Formula & Space group & Case & Method & Calculated band gap [eV] \\
\hline
Li3O & P-31m & on the lattice of Ag3O & HSEsol & 0.00 \\
SrCaMn4P4 & Cmmm & - & HSE06 & 0.00 \\
triclinic Ba2Te2SeS & P1, #1 & (001)-plane biaxial strain: +2.4% & vdW-DF-cx & 0.75 \\
SiSn & R-3m & -1% uniaxial strain along [0001] & HSE06 & 0.00 \\
rhombohedral CdAlAsSe & R3m, #160 & (0001)-plane biaxial strain: -3%, cell clamped out of plane & GGA-PBEsol & 1.13 \\
ScInN2 & R3m & -0.75% uniaxial strain along [0001] & PBEsol+SOC & 1.22 \\
AuCuSn & I4/mmm & - & GGA-PBEsol & 0.00 \\
monoclinic Cd2Si2PAs3 & C2, #5 & - & HSE06 & 1.73 \\